Calculated properties

tetragonal Sr₅Au₂Bi (I4/mcm, no. 140) by r2SCAN -> Sr-4d N(E_F) per eV per Sr atom 0.50, Au-5d N(E_F) per eV per Au atom 0.028, Bi-6s N(E_F) per eV per Bi atom 0.005, Bi-6p N(E_F) per eV per Bi atom 0.13
FeCo5 (C2/m) by r2SCAN -> Fe-3d N(E_F) per eV per Fe atom 0.31, Co-3d N(E_F) per eV per Co atom 0.72
La2AuGa (P21/m) by r2SCAN -> number of 5d electrons per lanthanum atom in filled states 2.0, DOS-weighted average of E − E_F over occupied La 5d states -1.91 eV, number of 4f electrons per lanthanum atom in filled states 0.1, DOS-weighted average of E − E_F over occupied La 4f states -1.44 eV, number of 5d electrons per gold atom in filled states 9.5, DOS-weighted average of E − E_F over occupied Au 5d states -4.99 eV
WO(PO4) (Pna21) by r2SCAN+U -> depth of the other spin channel's band edge below the valence band maximum 2.05 eV, E_CBM(opposite spin) − E_CBM 0.60 eV
orthorhombic Ag₄AuZn₈ (Pmm2, no. 25) by r2SCAN -> shortest Au–Zn distance 2.51 Å, Zn–Zn nearest-neighbor distance 2.55 Å, shortest Ag–Zn distance 2.64 Å
monoclinic Mg₁₆AuAl₁₂ (Cm, no. 8) by r2SCAN -> C11 104 GPa, C12 31.7 GPa, C13 34.2 GPa, C22 88.2 GPa, C23 46.3 GPa, C33 87.5 GPa
Ti2MnIr2CuAl2 (P-4m2) by r2SCAN -> number of 3d electrons per copper atom in filled states 9.7, DOS-weighted average of E − E_F over occupied Cu 3d states -3.64 eV, number of 3p electrons per aluminum atom in filled states 2.5, DOS-weighted average of E − E_F over occupied Al 3p states -3.79 eV
rhombohedral Tl₂Cu₃NpF₁₂ (R3̄m, no. 166) by r2SCAN+U+rVV10 -> cell volume per atom 16.7 Å³ per atom
orthorhombic MgCu₆Zn₆ (Immm, no. 71) by r2SCAN -> G 49.9 GPa, Young's modulus 131 GPa, Poisson ratio (ν) 0.31, ρ_calc 7.55 g/cm^3, B 114 GPa, universal anisotropy index A^U 0.39
hexagonal HfNbCAs (P6̄m2, no. 187) by r2SCAN -> computed band gap including spin-orbit coupling 0.00 eV
orthorhombic RbAgThSe₃ (Cmcm, no. 63) by r2SCAN+rVV10 -> number of 4p electrons per rubidium atom in filled states 6.0, barycentre of the filled part of the Rb 4p band referenced to the valence band edge E_v -10.38 eV, number of 4d electrons per silver atom in filled states 9.8, barycentre of the filled part of the Ag 4d band referenced to the valence band edge E_v -3.55 eV, number of 6d electrons per thorium atom in filled states 2.3, number of 5f electrons per thorium atom in filled states 0.7
orthorhombic Sr₄AuGa₃ (Pmm2, no. 25) by r2SCAN -> worst-axis resistivity scaling figure of merit ρ_0 × λ 81.3 ×10⁻¹⁶ Ω m²